r2SCAN+D3(BJ) predicts that the (100) surface of CdZn4SeTe4 [Imm2] (8.6 Å film) has an IP of 5.56 eV.
AM05 gives TaYN2O(010) [Pmc21, No. 26] (12.2 Å thick film) an IP of 4.91 eV.
r²SCAN predicts that CuBO2(110) [I-42d, No. 122] (15.2 Å thick film) has an IP of 4.67 eV.
r²SCAN gives the (11-20) surface of CsCaSbBr6 [P312] (14.7 Å film) an IP of 6.71 eV.
r²SCAN predicts that the (100) surface plane of iridium bismuth sulfide (IrBiS) [Pca21, No. 29] (12.3 Å thick film) has an IP of 4.68 eV.
r2SCAN+D4 predicts that the (110) surface plane of lanthanum copper fluoride (LaCu2F6) [C2/m, No. 12] (3.7 Å thick film) has an IP of 4.86 eV.
HSE06 predicts that an atomically thin sheet of YSiTe3 has an IP of 6.24 eV.
PBEsol gives a (100)-cut slab of indium phosphide (InP) (ca. 14 Å thick) an IP of 5.28 eV.
r2SCAN+rVV10 gives MnSrTeO6(11-20) [P312, No. 149] (10.2 Å thick film) an IP of 6.21 eV.
HSE06 gives an atomically thin sheet of ScSeCl an IP of 6.63 eV.
HSE12s gives double perovskite ScSr2SbO6(010) [P21/c, No. 14] (5.7 Å thick film) an IP of 6.12 eV.
r²SCAN predicts that the (10-11) surface plane of Gadox (Gd2O2S) (11.8 Å thick film) has an IP of 2.17 eV.
HSE06 predicts that the (010) surface plane of calcium tin telluride (CaSn2Te3) [Immm, No. 71] (9.4 Å thick film) has an IP of 4.35 eV.
HSE06 gives the (101) surface of InTe [I4/mcm] (5.4 Å film) an IP of 4.93 eV.
vdW-DF3-opt2 predicts that Al substituting for Ga (site 3 of 3) in a sheet of InGa3Se4 (1 in 12) has an IP of 6.10 eV.
LDA gives the (11-20) surface of KTlI2 [R-3m] (12.3 Å film) an IP of 5.16 eV.